Simulation summary

Q: What does DFT-HSE06 give for ordered PbSe0.6Te0.4 (space group No. 160)?
A: The calculated VBM–CBM gap is 1.19 eV.

Q: What does PBEsol+SOC give for NiIr7 (space group Fm-3m)?
A: The DOS within ~0.2 eV of E_F is 1.152 states/eV per atom, the maximum atom-resolved spin moment is 0.758 Bohr magnetons and the maximum absolute site-resolved orbital moment m_orb is 0.023 Bohr magnetons.